First-principles data

AlSb(110) [F-43m]/InP(110) [F-43m] stack
functional: r2SCAN+rVV10
work of separation: 1.70 J/m^2
distance between the closest film and substrate atoms: 2.35 Å
interface dipole potential step: -0.03 eV

MgGeP2(110) [I-42d]/AgAlSe2(110) [I-42d] stack, lattice match 2
functional: r2SCAN+rVV10
work of separation: 0.90 J/m^2
distance between the closest film and substrate atoms: 2.29 Å
interface dipole potential step: -0.08 eV

NbN(100) [Fm-3m]/Ga2S3(010) [Cc] stack
functional: r2SCAN+rVV10
shortest nearest-neighbor distance across the interface: 2.51 Å

GeS on PdS2
functional: r2SCAN+rVV10 with HSE06 band edges
remark: this method failed a lab check: barrier for holes
band offset VBM(PdS2) − VBM(GeS): -0.651 eV

CaZn2P2(0001) [P-3m1]/La2O3(0001) [P-3m1] stack
functional: r2SCAN+rVV10
work of separation: 1.47 J/m^2
shortest nearest-neighbor distance across the interface: 2.06 Å
interface dipole barrier: 1.60 eV

LaAlO3(110) [Pm-3m]/Ca2Nb2O7(110) [Fd-3m] stack
functional: r2SCAN+rVV10
work of separation: 0.95 J/m^2
shortest nearest-neighbor distance across the interface: 1.97 Å
interface dipole barrier: 0.99 eV

MgAl2O4(111) [Fd-3m]/WS2(0001) [P63/mmc] stack
functional: r2SCAN+rVV10
work of separation: 0.83 J/m^2
shortest nearest-neighbor distance across the interface: 2.33 Å
interface dipole barrier: -0.67 eV

YPt3(100) [Pm-3m]/BeO(11-20) [P63mc] stack
functional: r2SCAN+rVV10
remark: this method failed a lab check: work of separation
work of separation: 0.80 J/m^2

Ge_Ga substitutional defect at the interface between Pd(001) and GaAs(001), 2D concentration of 1.56×10¹⁴ atoms per cm²
functional: HSE06
remark: a coarse k-mesh; an idealized interface; the same calculation in r2SCAN failed its lab check on Si and Ge
ΔΦBn (doped − undoped): -0.05 eV

Ca3Sr on amorphous HfO2
functional: r2SCAN
remark: a learned potential made the glass
work function of the separated electrode: 2.784 eV

GaAs/Ge(110) heterojunction with N replacing an interfacial Ge atom, 2D concentration of 1.46×10¹⁴ atoms per cm²
functional: r2SCAN
relative energy E_rel on an interior Ge lattice site (main interface site taken as zero): 0.32 eV
relative energy when replacing Ge in the 4th Ge atomic layer (main interface site taken as zero): 0.32 eV
solute energy relative to the main interface site (Ge site, second atomic layer on the Ge side): 0.29 eV
energy on the substitutional site in the first atomic layer of Ge relative to the main interface site: 0.00 eV
interfacial interstitial energy relative to the main interface site: 0.03 eV

largely disordered CaCd on amorphous ZrO2
functional: r2SCAN
remark: a learned potential made the glass
work function of the separated electrode: 2.887 eV
unrelaxed W_sep: 2.992 J/m^2

Pnma SrCaSi(001) on C2/c Bi2Se3O10(100)
functional: r2SCAN+rVV10
work of separation: 0.91 J/m^2
shortest nearest-neighbor distance across the interface: 2.33 Å
interface dipole barrier: -2.16 eV

crystalline Al3Ag on amorphous ZrO2
functional: r2SCAN
remark: a learned potential made the glass
work function of the separated electrode: 4.136 eV
unrelaxed W_sep: 2.113 J/m^2

SrMnO3(110) [Pm-3m]/AlSb(110) [F-43m] junction
functional: r2SCAN+rVV10 with HSE06 band edges
band offset VBM(SrMnO3) − VBM(AlSb): -1.56 eV
band offset CBM(SrMnO3) − CBM(AlSb): -1.16 eV

Be(0001) deposited on molybdenum disilicide-type MoSi2(110)
functional: r2SCAN+rVV10
work of separation: 2.88 J/m^2
interfacial work of adhesion (bounded above by 2γ of the metal): 2.88 J/m^2
equilibrium interfacial distance d0: 2.01 Å

In(101) deposited on TiO2(001) (brookite type)
functional: r2SCAN+rVV10
remark: this method failed a lab check: a work of adhesion's change between two substrates
work of separation: 0.56 J/m^2
interfacial work of adhesion (bounded above by 2γ of the metal): 0.56 J/m^2
contact angle θ: 85 deg

Ir2Si on Si(110), with segregated Cl
functional: r2SCAN with HSE06 band edges
remark: this method failed its lab check
barrier height ΦBn: 0.39 eV
barrier height ΦBp: 0.73 eV

Ag(001) deposited on Ta-terminated ε-Fe2N-type Ta2N(0001)
functional: r2SCAN+rVV10
work of separation: 3.25 J/m^2
interfacial work of adhesion (bounded above by 2γ of the metal): 2.59 J/m^2
contact angle θ: 0 deg
equilibrium interfacial distance d0: 2.25 Å

Fm-3m Cs2SnCl6(110) on F-43m CdS(110)
functional: r2SCAN+rVV10 with HSE06 band edges
band offset VBM(Cs2SnCl6) − VBM(CdS): -1.78 eV
band offset CBM(Cs2SnCl6) − CBM(CdS): 0.03 eV

C(100) [Fd-3m]/Gd2Ti2O7(100) [Fd-3m] junction
functional: r2SCAN+rVV10 with HSE06 band edges
remark: 4f levels left out
band offset VBM(C) − VBM(Gd2Ti2O7): 0.90 eV
band offset CBM(C) − CBM(Gd2Ti2O7): 1.71 eV

Ba3As14(010) [P21/c]/SnO2(110) [P42/mnm] junction
functional: r2SCAN+rVV10 with HSE06 band edges
band offset VBM(Ba3As14) − VBM(SnO2): 2.33 eV
band offset CBM(Ba3As14) − CBM(SnO2): 1.23 eV

Pna21 MgSiN2(100) on R-3 Y6WO12(01-12)
functional: r2SCAN+rVV10
work of separation: 2.19 J/m^2
shortest nearest-neighbor distance across the interface: 1.68 Å
interface dipole barrier: 0.77 eV

Rh(111) deposited on La-terminated X1 oxyorthosilicate-type La2SiO5(010)
functional: r2SCAN+rVV10
remark: this method failed a lab check: a work of adhesion's change between two substrates
work of separation: 1.19 J/m^2
interfacial work of adhesion (bounded above by 2γ of the metal): 1.19 J/m^2
contact angle θ: 124 deg